Calculated properties

## low-density amorphous structure of InGaZnO4 at 5.53 grams per cubic centimetre, O atom (neighbours Ga at 1.82 Å (which has 4 O), Ga at 1.89 Å (3 O), In at 2.06 Å (5 O); 3.01 Å from the defect) at an O vacancy (charge 0; the missing O was bonded to 2 In, 1 Ga and 1 Zn; nearest metals Ga at 1.4 Å, Zn at 1.6 Å, In at 2.5 Å, In at 2.9 Å and Ga at 3.1 Å)
r2SCAN ΔSCF results
remark: not checked against measurements; a learned potential made the glass
core-electron binding energy shift ΔCEBE of O 1s from the O mean in the defect-free film: 0.54 eV